First-principles data

Q: What does r²SCAN give for W4Al11 (P-1)?
A: The absorption of a small sphere in water (400 to 700 nm) is 8.8 μm²/μm³ and the absorption of a small sphere in water (700 to 1350 nm) is 3.8 μm²/μm³.

Task: estimate the r²SCAN result for Ba₃Zn₄ (Cmcm, no. 63).
Answer: absorption of a small sphere in water (400 to 700 nm) 28 μm²/μm³ and absorption of a small sphere in water (700 to 1350 nm) 5.5 μm²/μm³

Q: What does r²SCAN give for ZrRu₄Zn₂Ge (P4/mmm, no. 123)?
A: The absorption of a small sphere in water (400 to 700 nm) is 12 μm²/μm³ and the absorption of a small sphere in water (700 to 1350 nm) is 7.0 μm²/μm³.

Task: estimate the r²SCAN result for AuInSn (P-1).
Answer: absorption of a small sphere in water (400 to 700 nm) 9.1 μm²/μm³ and absorption of a small sphere in water (700 to 1350 nm) 2.9 μm²/μm³

Q: What does r²SCAN give for Ba5AuZn4 (P4/mmm)?
A: The absorption of a small sphere in water (400 to 700 nm) is 42 μm²/μm³ and the absorption of a small sphere in water (700 to 1350 nm) is 8.6 μm²/μm³.

Task: estimate the r²SCAN result for MoCr (Pm3̄m, no. 221).
Answer: absorption of a small sphere in water (400 to 700 nm) 7.7 μm²/μm³ and absorption of a small sphere in water (700 to 1350 nm) 3.2 μm²/μm³

Q: What does r²SCAN give for Ta₂Pt₉Zn (P4/mmm, no. 123)?
A: The absorption of a small sphere in water (400 to 700 nm) is 7.1 μm²/μm³ and the absorption of a small sphere in water (700 to 1350 nm) is 2.4 μm²/μm³.

Q: What does r²SCAN give for Ca₄RhAu₃ (R3̄m, no. 166)?
A: The absorption of a small sphere in water (400 to 700 nm) is 41 μm²/μm³ and the absorption of a small sphere in water (700 to 1350 nm) is 4.9 μm²/μm³.

Q: What does r²SCAN give for Zr₆C₂O (Pnnm, no. 58)?
A: The absorption of a small sphere in water (400 to 700 nm) is 17 μm²/μm³ and the absorption of a small sphere in water (700 to 1350 nm) is 6.5 μm²/μm³.

Q: What does r²SCAN give for CuHgCr₄S₈ (F4̄3m, no. 216)?
A: The absorption of a small sphere in water (400 to 700 nm) is 8.7 μm²/μm³ and the absorption of a small sphere in water (700 to 1350 nm) is 2.7 μm²/μm³.

Q: What does r²SCAN give for Ca2Zn2Al (C2/m)?
A: The absorption of a small sphere in water (400 to 700 nm) is 25 μm²/μm³ and the absorption of a small sphere in water (700 to 1350 nm) is 5.0 μm²/μm³.

Q: What does r²SCAN give for NbVMoRu (P4mm, no. 99)?
A: The absorption of a small sphere in water (400 to 700 nm) is 9.0 μm²/μm³ and the absorption of a small sphere in water (700 to 1350 nm) is 2.5 μm²/μm³.

Task: estimate the r²SCAN result for Pt₅Cu (Cmmm, no. 65).
Answer: absorption of a small sphere in water (400 to 700 nm) 12 μm²/μm³ and absorption of a small sphere in water (700 to 1350 nm) 2.0 μm²/μm³

Q: What does r²SCAN give for Li₂AgSn₂ (I4₁/amd, no. 141)?
A: The absorption of a small sphere in water (400 to 700 nm) is 14 μm²/μm³ and the absorption of a small sphere in water (700 to 1350 nm) is 10 μm²/μm³.

Q: What does r²SCAN give for Ag₅GaAl₂ (Pbam, no. 55)?
A: The absorption of a small sphere in water (400 to 700 nm) is 14 μm²/μm³ and the absorption of a small sphere in water (700 to 1350 nm) is 2.7 μm²/μm³.

Q: What does r²SCAN give for Nb₂B (I4/mcm, no. 140)?
A: The absorption of a small sphere in water (400 to 700 nm) is 11 μm²/μm³ and the absorption of a small sphere in water (700 to 1350 nm) is 3.7 μm²/μm³.

Q: What does r²SCAN give for Y₂Pd₅Ga₄ (Fmmm, no. 69)?
A: The absorption of a small sphere in water (400 to 700 nm) is 22 μm²/μm³ and the absorption of a small sphere in water (700 to 1350 nm) is 6.0 μm²/μm³.

Q: What does r²SCAN give for Zr₅Ru₄In (P4/mmm, no. 123)?
A: The absorption of a small sphere in water (400 to 700 nm) is 11 μm²/μm³ and the absorption of a small sphere in water (700 to 1350 nm) is 4.0 μm²/μm³.

Task: estimate the r²SCAN result for Cu₉Ag (Cmmm, no. 65).
Answer: absorption of a small sphere in water (400 to 700 nm) 29 μm²/μm³ and absorption of a small sphere in water (700 to 1350 nm) 1.1 μm²/μm³

Q: What does r²SCAN give for Ni₆Ga₂N (P4/mmm, no. 123)?
A: The absorption of a small sphere in water (400 to 700 nm) is 18 μm²/μm³ and the absorption of a small sphere in water (700 to 1350 nm) is 5.4 μm²/μm³.

Task: estimate the r²SCAN result for MnAuZn2 (I4/mmm).
Answer: absorption of a small sphere in water (400 to 700 nm) 21 μm²/μm³ and absorption of a small sphere in water (700 to 1350 nm) 6.3 μm²/μm³

Q: What does r2SCAN+rVV10 give for La₂Ir₂Te (P6₃/mmc, no. 194)?
A: The absorption of a small sphere in water (400 to 700 nm) is 9.4 μm²/μm³ and the absorption of a small sphere in water (700 to 1350 nm) is 3.0 μm²/μm³.

Q: What does r²SCAN give for Ag₃Te (I4/mmm, no. 139)?
A: The absorption of a small sphere in water (400 to 700 nm) is 15 μm²/μm³ and the absorption of a small sphere in water (700 to 1350 nm) is 4.6 μm²/μm³.

Task: estimate the r²SCAN result for Cu3GeS4 (Pmn21).
Answer: absorption of a small sphere in water (400 to 700 nm) 5.4 μm²/μm³ and absorption of a small sphere in water (700 to 1350 nm) 14 μm²/μm³